We ran r²SCAN on r²SCAN+rVV10 geometries on a surface N atom (bonded to 2 H and Si, and to Hf of the adsorbate; 0.1 Å above the adsorbate-free surface's top heavy atom) beside the adsorbed product of the step N-Hf(NH2)2(NEtMe)* + NH3 → N-Hf(NH2)3* + HNEtMe (earlier: Hf(NEtMe)4 binds at N-H and loses NEtMe as HNEtMe, then NH3 replaces the grafted group's NEtMe with NH2, releasing HNEtMe (twice)) on β-Si3N4(0001) slab terminated by 6.0 NH2 and 6.0 NH per square nanometer of surface (coverage 0.67 × 10¹⁴ cm⁻²) (remark: the product may have lower forms) and found that its ground-state partial charge on N from Bader analysis is -1.61 e and its N Bader charge (core-hole state, incl. hole charge) is -1.44 e.
We ran optB88-vdW on rev-vdW-DF2 geometries on an ordered monolayer of the thiol C11H25NS (R-SH → RS* + ½ H2, R = 11-aminoundecyl) on bare Ru(0001) (3.97 molecules per nm², 1 per cell) (remark: not checked against measurements; noisy by about 0.05 eV) and found that its substrate workfunction (WF) before SAM deposition is 5.32 eV.
When Ta at the Σ9 (221)[1-10] symmetric tilt grain boundary in fcc Cu (substituting for Cu, 1.3 solute atoms per nm²) is calculated with DFT (r2SCAN), the nearest-neighbor Ta-Cu distance (shortest) is 2.46 angstrom, the Bader charge q_B of the Ta impurity is 1.25 e and the Δδ_n (normal expansion, relative to clean GB) is 0.04 angstrom.
When gaseous CrOF (name: fluorooxochromium) is calculated with PBE0-D3(BJ)//ωB97X-D3(BJ) (remark: not checked against measurements), the vertical ionization potential is 9.63 eV, the adiabatic IP is 9.43 eV, the EA_vert is 1.34 eV, the adiabatic electron affinity is 1.58 eV and the VDE (anion) is 1.84 eV.